## MoAs₂Se (P-1), (001) facet
r²SCAN results
γ_surf: 0.38 J/m²

## SrRhAl₄ (Cmcm), (001) facet
r²SCAN results
γ_surf: 0.94 J/m²

## LiV₂Mo₂O₈(AsO₄) (P2₁/c), (001) facet
r2SCAN+rVV10 results
γ_surf: 0.56 J/m²

## Ba₃SrGe₂ (P2₁/m), (100) facet
GGA-PBEsol results
γ_surf: 0.49 J/m²

## LiCrF₆ (R-3), (1-23) facet
r2SCAN+U+rVV10 results
γ_surf: 0.29 J/m²

## SiCl2 (Cmcm), (100) surface
r2SCAN+rVV10 results
γ_surf: 0.07 J/m²

## CuZnTi4N3 (P3m1), (01-13) surface
r²SCAN results
γ_surf: 1.50 J/m²

## BeZrI6 (Cm), (13-1) surface
r²SCAN results
γ_surf: 0.06 J/m²

## LaSnGe (Cmcm), (010) surface
r²SCAN results
γ_surf: 0.92 J/m²

## B₁₄As₃P₁₁ (R3m), (11-26) facet
r2SCAN+rVV10 results
remark: may be polar
γ_surf: 2.24 J/m²

## indium monochloride (P4/nmm), (101) facet
r2SCAN+rVV10 results
γ_surf: 0.23 J/m²

## Zn3Ta2O8 (C2/c), (111) surface
r²SCAN results
γ_surf: 0.90 J/m²